Calculated properties

## acetylacetone (enol) adsorbed on bare Cu(110), coverage 0.93 per nm², intact
rev-vdW-DF2 results
remark: the same calculation in r2SCAN+rVV10 missed its lab check
ΔE_ads (negative means binding): -0.83 eV

## interstitial Ga in amorphous Ru70Ta30, atom relaxed after insertion at the largest voids, unweighted mean over sites
PBEsol on r²SCAN geometries results
remark: not checked against measurements; a learned potential made the glass
E_sol (ref. bulk Ga): -0.54 eV

## the aqueous cleavage of the Si-N bond of Si(NH2)2(OH)-NH2 (a cluster model of silicon nitride) by acid hydrolysis with H3O⁺, 3 further explicit waters, etchant at 1 mol/L, associative path
PBE0-D3(BJ)/SMD//B3LYP-D4 results
remark: this method missed its lab check
relative Gibbs energy of the adduct INT2 (25 °C, separated reactants as zero): -9.1 kJ/mol
G(INT3, adduct) − G(separated reactants) at 25 °C: -85.9 kJ/mol
free energy of the Si–N bond-breaking transition state TS4 relative to the isolated reactants at 25 °C: -52.1 kJ/mol

## zinc-blende GaAs [F-43m], B on Ga's site next to interstitial H, charge 0, spin 1/2, about C3v symmetry, nucleus: Ga with 4 As at 2.45 to 2.46 Å, 10.49 Å from the atom with the most spin, mean of 3 alike
PBEsol on HSE06 geometries results
remark: the isotropic part lacks core polarization
⁶⁹Ga isotropic hyperfine coupling: 10.1 MHz
Ga-69 dipolar hyperfine constant A_dip (A∥ = A_iso + 2A_dip): 0.20 MHz

## unsupported (100) nanosheet comprising 8 cationic layers of t-HfO2 (P42/nmc), indices for (a, b, c) = (3.6, 3.6, 5.2) Å, 4 H2O(ads) per 37 Å² on each side
r²SCAN+rVV10 results
remark: not checked against measurements; it may have no barrier to the lower form; some molecules are loosely bound and turn easily; sensitive to the arrangement of H; only metastable
abs. face-to-face vacuum-level offset: 0.05 eV

## interstitial W in amorphous Zr2Al2O7, charge state +4, E_F at midgap, averaged over the lowest-energy site of each cell
r2SCAN meta-GGA results
remark: not checked against measurements; a learned potential made the glass
E_sol (ref. bulk W): 1.81 eV
incorporation energy relative to an isolated W atom: -6.12 eV

## Al(CH3)3* → Al(CH3)2* + CH3* over IrAl(110) terminated by Al and Ir, CH3 precoverage 7.8 nm⁻², lateral cell area: 1.02 nm²
rev-vdW-DF2 results
remark: this method missed its lab check on clean surfaces' barriers; an adsorbed state may be short-lived; the surface itself rearranges; the layer rearranges into a higher form than its reference, and a lower one may exist; getting through the layer probably has a higher barrier; no saddle was found on the path
barrier along the proposed path, relative to the adsorbed reactant: 1.73 eV
height of the proposed path's energy maximum above the individually adsorbed products: 0.60 eV

## Ge-doped AlSb (F-43m, 6.25% of Sb sites substituted, 1.1×10²¹ cm⁻³), ordered doping with neutral centers, lattice parameters constrained to undoped r2SCAN+rVV10 values, excluding spin-orbit coupling
r2SCAN meta-GGA results
remark: not checked against measurements
energy of the L-point electron valley measured from the conduction-band edge, without doping: 0.229 eV
change from undoped to doped in the band-edge-referenced energy of the L conduction valley: -0.016 eV
energy of the zone-centre electron valley measured from the conduction-band edge, without doping: 0.626 eV
Gamma-valley energy shift with respect to the CB edge due to doping: -0.052 eV

## one He atom on free-standing monolayer h-BN with a divacancy
transition-state theory on RPBE-D3(0) on r²SCAN+rVV10 geometries results
remark: not checked against measurements; rough, by a factor of ten or more; no tunnelling
log10 of the permeation rate per pore in s⁻¹ from the gas at 1 bar and 25 °C: -28.1
log10 of the permeation rate per pore in s⁻¹ from the gas at 1 bar and 400 °C: -8.6

## reaction H2* + Cl* → HCl* + H* on Si-terminated MnP-type RhSi(011) (axes b < a < c) precovered with 8.8 Cl per nm², lateral cell area: 1.58 nm²
r²SCAN+rVV10//rev-vdW-DF2 results
remark: the same calculation in rev-vdW-DF2 missed its lab check on clean surfaces' barriers; it binds differently on the clean surface
change in apparent activation energy relative to the clean surface, both measured from the gas phase: 0.50 eV

## (CH3)2NNH2 adsorbed on Mo(110) precovered with 10.7 NH per nm², 1.12 nm² cell
optB88-vdW//rev-vdW-DF2 results
remark: the same calculation in rev-vdW-DF2 missed its lab check on clean surfaces
binding energy to the surface (negative if bound): -0.73 eV

## TiCl4 adsorbed on Al-terminated γ-TiAl(110) precovered with 3.7 CH3CH(CH2)CH3 per nm², lateral cell area: 1.37 nm²
rev-vdW-DF2 results
remark: the layer rearranges into a higher form than its reference, and a lower one may exist; may include a further rebuilding of the surface
q_Bader(ads): -1.70 e
change in work function due to adsorption: 0.49 eV
highest harmonic vibrational frequency of the adsorbate: 350 cm-1